[PET-OMat-S (machine-learned potential)] Ag3BiTe4 (C2/m, no. 12), neutral Bi on the Ag site (site 2 of 2), 24-atom supercell, referenced to the pure elements: E_form = -0.24 eV
[MACE-MPA-0 (machine-learned potential)] NaBeP (P-6m2, no. 187): C44 = 25.44 GPa, VRH Poisson's ratio = 0.226
[PET-OMat-S (machine-learned potential)] BaCu2Al (P6_3/mmc, no. 194): bulk modulus B = 46 GPa
[r2SCAN] iridium tetrafluoride (Fdd2, no. 43), (010) surface, d_slab = 14.3 Å: specific surface energy = 0.68 J/m^2
[r²SCAN+rVV10] MnGa2SbO8 (Cmmm, no. 65), Si at the Ga position, site fraction 1/4 (remark: doubtful: the average over energy may be far from the value at the Fermi level itself, and can even change the other way): electronic density of states near the Fermi level (within about 0.4 eV) = 0.192 states/eV per atom
[HSE06] Ba3SrCa4Sn4 (Pm, no. 6): enthalpy of mixing ΔH_mix from the Pnma end members BaCaSn and SrCaSn = 2.469 meV atom⁻¹
[rev-vdW-DF2] CsIBr2 (R-3m), (11-20) surface, 9.6 Å film: theoretical band gap Eg = 1.60 eV
[LDA] SnReS4 (Pmma, no. 51), ultrathin sheet, 1-layer: electronic density of states near the Fermi level (within about 0.2 eV) = 0.410 states/eV per atom
[PBEsol] Sr2ZrMnO6 (Fm-3m, no. 225), K at the Sr position, site fraction 1/8 (remark: not the ground state): total magnetization of the cell = 11 μ_B, largest atomic spin magnetic moment = 2.282 μ_B
[PBEsol] Hf2ZrVN4 (R3m, no. 160), Sc at the Hf position (site 2 of 2), site fraction 1/8 (remark: doubtful: the cells may differ in a second way, such as a distortion that only some of them made, so their differences needn't come from the stated change): electronic density of states near the Fermi level (within about 0.4 eV) = 0.386 states/eV per atom
[PET-OMAD-S (machine-learned potential)] La4AuAg2Ga (R-3m, no. 166): min. optical phonon freq. at Γ (imag. as negative) = 34.51 cm^-1
[PBEsol] rubidium tin trichloride (Amm2, no. 38): formation energy = -1.45 eV/atom